Computed values

crystal; system; theory; remark; mixing energy relative to isostructural Bi2BrI5 and Bi2BrCl5 sheets [meV atom⁻¹]
ordered BiBr0.5ICl1.5; 2D form; LDA (VWN); doubtful: it includes the strain energy of another functional's geometry; 4.876